DFT results

We ran HISS on a (101̄0) slab of BaRuV₂O₈ (space group #164) (film 14.3 angstroms in thickness) and found that its calculated band gap E_g is 0.00 eV.
When ordered Mg₀.₁₂₅Cd₀.₁₂₅Zn₀.₇₅S (space group #111) is calculated with DD-r2SCANH, the calculated largest energy gap near the Fermi level is 3.853 eV and the calculated HOMO-LUMO gap is 3.853 eV.
When germanium-site antimony (site 2 of 2) in Y₈Ge₅S (space group #82) (1 of 10 replaced) is calculated with HSEsol (remark: doubtful: the cells may differ in a second way, such as a distortion that only some of them made, so their differences needn't come from the stated change), the N(E) within ~0.4 eV of E_F is 0.563 states/eV per atom.
When a (101̄0) slab of gold (film 11.1 angstroms in thickness) is calculated with DFT (PBEsol), the calculated band gap E_g is 0.00 eV. Experimentally, bulk Au (Fm-3m) has a band gap of 0 eV (a metal, no gap).
We ran r2SCAN meta-GGA on Nb2Mo6CN7 (space group P3m1) and found that its N(E) within ~0.4 eV of E_F is 0.313 states/eV per atom.
When a neutral vacant hydrogen site in NaCu₂H₂Se₂O₁₀ (space group #12) (pure-element reservoirs, 34-atom supercell) is calculated with r2SCAN meta-GGA, the E_f is 2.58 eV.
When aluminum-site zinc in ordered CuGa₀.₅Al₀.₅Se₂ (space group #121) (1 of 5 replaced) is calculated with r2SCAN meta-GGA, the calculated largest energy gap near the Fermi level is 0.698 eV and the calculated HOMO-LUMO gap is 0.000 eV. Measurements on undoped CuGa0.5Al0.5Se2 (alloy) find a band gap of 2.21 eV (single crystal, 10 K, from A exciton series, wavelength-modulated reflectivity).
When SrInB2O6 (space group R-3) is calculated with HSE06 hybrid DFT, the N(E) within ~0.4 eV of E_F is 0.361 states/eV per atom.
When LaRh₂B₂N (space group #139) is calculated with DFT (PBEsol), the calculated band gap E_g is 0.00 eV.
We ran DFT (PBEsol) on AuSnSb₂ (space group #122) and found that its formation enthalpy is 0.05 eV per atom.
We ran SevenNet-0 (machine-learned potential) on titanium-site molybdenum in Ti₃Pt (space group #223) (1 of 24 replaced) and found that its substitutional energy is -0.12 eV.
When a (112̄0) slab of CaAuAs (space group #187) (film 19.5 angstroms in thickness) is calculated with r2SCAN+rVV10+SOC, the work function is 3.93 eV.
We ran DFT-LDA on the (010) surface of Cs2BaCd2O4 (space group C2/m) (7.9 Å film) and found that its valence band maximum below the vacuum level is 3.56 eV.
We ran MACE-MPA-0 (machine-learned potential) on Te substituting for Se in Ti3Se (space group P1) (1 in 8) and found that its substitutional energy is 1.19 eV.
We ran HISS on a (110) slab of Sc₄NiCu₃ (space group #123) (film 11.2 angstroms in thickness) (remark: doubtful: it includes the strain energy of another functional's geometry) and found that its surface energy is 1.37 J/m^2.
When chromium-site zinc in Na₃CrH₆ (space group #148) (1 of 7 replaced) is calculated with r2SCAN meta-GGA, the unit-cell parameter a is 5.422 Å, the lattice constant c is 13.18 Å, the average distance from the dopant site to its 6 nearest neighbors is 1.753 Å and the volume change per atom is 0.270 %.